hexagonal lanthanum sesquioxide (P-3m1, No. 164) (uniaxial [11-20] strain of -2%) was studied in PBEsol, where its orientationally averaged effective hole mass (harmonic average) equals 1.353 m₀, its ΔE vs. the undeformed cell equals 1.956 meV per atom and its uniaxial stress (tension positive) equals -1.930 GPa.